Computed values

Task: estimate the r²SCAN+U with the gap of HSE06, with independent particles result for K2V3O8 in P4bm.
Answer: film k at 365 nm 0.29 and optical constant n of the film at a wavelength of 365 nm 2.01

Task: estimate the r2SCAN result for the (010) facet of monoclinic LaRuGe2 (lanthanum ruthenium germanide) in P21/m, No. 11.
Answer: surface energy γ 1.2 J/m^2

Q: What does r²SCAN+U give for tetragonal Mg30ZnNiO32 (magnesium zinc nickel oxide) in P4/mmm, No. 123?
A: The atomic volume is 9 A^3/atom.

Task: estimate the r²SCAN+rVV10 result for the monoclinic Ga2TeSe2(010) surface in Cc, No. 9.
Answer: ionization potential (IP) 5.0 eV

Task: estimate the r2SCAN result for orthorhombic YReO4 (yttrium rhenium oxide) in Cmcm, No. 63 (remark: the magnetic order is undecided).
Answer: magnetic moment 0.0 Bohr magnetons per atom

Q: What does r2SCAN give for cubic Sc4Ni7Si6 (scandium nickel silicide) in Im-3m, No. 229?
A: The ΔE_f is -0.8 eV atom⁻¹.

Q: What does the Boltzmann equation for a metal (on r²SCAN's electron-phonon coupling, with PBEsol's spin-orbit correction) give for NbTe3 in Cmcm?
A: The electron MFP at 300 K (r²SCAN, incl. SOC correction if any) is 4.4 nm, the phonon contribution to the electrical resistivity at 300 K at the r2SCAN level, with any spin-orbit coupling (SOC) correction included is 67.06 μΩ cm, the 300 K resistivity of 8-nm-wide square nanowires from r2SCAN, corrected for spin-orbit interaction where applicable is 38.3 μΩ cm, the electron Drude lifetime τ_D at T = 300 K from r2SCAN, with spin–orbit correction if any is 9.1 fs, the maximum-to-minimum directional resistivity ratio is 13.73 and the e-ph-limited resistivity at 300 K, minimised over current direction is 31.13 μΩ cm.

Task: estimate the r2SCAN result for the (11-20) facet of hexagonal BaCa2Y6O12 (barium calcium yttrium oxide) in P-6, No. 174.
Answer: surface energy γ 1.1 J/m^2

Task: estimate the r2SCAN result for Ca5Ni2P in I4/mcm.
Answer: ΔE_f -0.4 eV atom⁻¹

Q: What does DD-r²SCANH with spin-orbit coupling give for tetragonal Zr3SiO8 in I-42m, No. 121?
A: The offset of the lowest direct gap above the band gap computed with DD-r²SCANH is 0.19 eV.

Task: estimate the r²SCAN+rVV10 result for monoclinic HgAg2SiSe4 in Pc, No. 7.
Answer: atomic volume 25 A^3/atom

Q: What does PBEsol with the coupling to phonons give for ZrTaC2 in R-3m?
A: The linear specific heat coefficient is 4.04 mJ/(mol K²).

Q: What does PBEsol, with the gap widened to HSE06's give for ilmenite-type MgGeO3 in R-3?
A: The electronic dielectric constant with a scissor shift to the HSE06 band gap is 3.4 and the total (electronic + ionic) dielectric constant with the gap shifted to that of HSE06 is 11.4.

Q: What does r2SCAN give for monoclinic ordered AgAlTe0.5S1.5 in C2, No. 5?
A: The κ_ph,a (300 K, r2SCAN BTE) is 0.82 W/m·K, the lattice thermal conductivity along the b axis at 300 K (BTE, r2SCAN) is 0.75 W/m·K, the lattice thermal conductivity κ_L in the c direction at 300 K from the phonon BTE with the r2SCAN functional is 0.83 W/m·K, the Λ_50 at 300 K (phonon BTE, r2SCAN) is 10.2 nm, the κ_L (avg., isotopically pure, 300 K, r2SCAN-BTE) is 0.79 W/m·K and the four-phonon contribution to the total scattering rate of heat-carrying phonons at 300 K (BTE, r2SCAN) is 23.0 %.

Task: estimate the r²SCAN's bands fitted to HSE06's (with spin-orbit coupling) result for orthorhombic AgInSnS4 (silver indium tin sulfide) in Imma, No. 74.
Answer: bandgap of the input band structure (HSE06 with SOC) 1.45 eV

Q: What does r²SCAN, from the optical spectrum give for tetragonal HfCoGa5 intermetallic in P4/mmm, No. 123?
A: The free-carrier plasma energy is 5.30 eV.